Crystal; Symmetry; Case; Functional; Remark; Result; experiment
LaMnP2; R-3m, No. 166; -; optB88-vdW; -; net magnetization 0.64 μ_B/atom; -
AgSbTe2; Cmmm, No. 65; with the lattice vectors of AuSbTe2; PBEsol; -; computed energy gap 0.00 eV; unstrained AgSbTe2 (Fm-3m): band gap 0.01 eV (very narrow gap, indirect)
Li2CdSTe; P3m1, No. 156; +1.5% biaxial strain parallel to (0001); PET-OMat-S (machine-learned potential); -; average volume per atom 23.2 Å³ per atom; -
AlGaN2; P3m1; -; GW (G0W0 from PBE); -; computed minimum direct band gap 4.122 eV; -
AgBC4P4; P-43m, No. 215; -; PBEsol; -; effective mass of electrons 1.81 m0; -
SrCoCuZn; R3m; -; HSE06; -; E_form -0.08 eV per atom; -
Fe8Co3Pt2Ni3; Amm2, No. 38; +0.8% biaxial strain parallel to (100); EAM (force field); -; "strain energy Es 1.170 meV atom⁻¹; average in-plane stress (tensile positive) 2.012 GPa"; -
Pd2CoSn; F-43m; -; PBEsol; -; net magnetization 0.31 μ_B/atom; -
Y5As4Te; Immm, No. 71; -; PBEsol; -; average volume per atom 24.6 Å³ per atom; -
Ge2CdS2Te; P-3m1, No. 164; -; MACE-MPA-0 (machine-learned potential); -; E_form -0.24 eV per atom; -
NbTaCo3Ir; R3m, No. 160; -; HSE12; doubtful: it relaxed to a cell whose proportions differ from the given one's by over 8%; "DOS near EF (about ±0.2 eV) 0.477 states/eV per atom; spin polarization near the Fermi level 22.30 %; largest local spin magnetic moment μ_spin 1.993 Bohr magnetons"; -
Zr2WSi2; P4/mbm, No. 127; -; MACE-MPA-0 (machine-learned potential); without LO-TO splitting; maximum zone-center phonon frequency (no LO-TO splitting) 397 cm^-1; -
ordered RuSi0.5Ge0.5; P2_1, No. 4; -; PBEsol; -; ⟨dNN⟩ (Ru site, 13-fold coordination) 2.724 Å; -
TiFe3Al2; P4/mmm, No. 123; (001) biaxial strain, ε∥ = -3.6%, ε⊥ = 0; MS2; -; "DOS near EF (about ±0.2 eV) 0.429 states/eV per atom; spin polarization near the Fermi level -48.18 %; largest local spin magnetic moment μ_spin 1.031 Bohr magnetons; strain energy Es 46.83 meV atom⁻¹; average in-plane stress (tensile positive) -18.37 GPa"; -
K4Au2PBi; Amm2; +2% uniaxial strain along [100], other dimensions held; HSE06; -; computed energy gap 1.53 eV; -
La2Cu3ZnSn4; P-4m2, No. 115; -; r2SCAN; -; average volume per atom 21.9 Å³ per atom; -
Co2Ag2Rh3; Cm, No. 8; with the lattice vectors of Co2Ag2Cu3; PBEsol; -; "mean distance to the closest neighbouring atom 2.499 Å; ⟨dNN⟩ (Rh site, 12-fold coordination) 2.634 Å"; -
MnSn4; Fmmm, No. 69; -; PBEsol; -; average volume per atom 23.8 Å³ per atom; -
CrRh3; Pm-3m, No. 221; -; PBEsol; -; average volume per atom 13.1 Å³ per atom; -
Pd3Ni5; P4/mmm; -; PET-OMat-S (machine-learned potential); -; lowest Γ-point phonon frequency excluding acoustic modes (imaginary reported as negative) 71.82 cm^-1; -
Ba3ScMn2O9; P-3m1, No. 164; -; HSE06; not the ground state; net magnetization 0.47 μ_B/atom; -
CdTiSO6; P-31c; -; PBEsol; -; average volume per atom 10.7 Å³ per atom; -
BaPtO3; Cmcm, No. 63; -; GW (G0W0 from r2SCAN); -; computed minimum direct band gap 2.148 eV; -
Mg2Al2Te5; P-3m1; -; r2SCAN+D3(BJ); -; E_form -0.73 eV per atom; -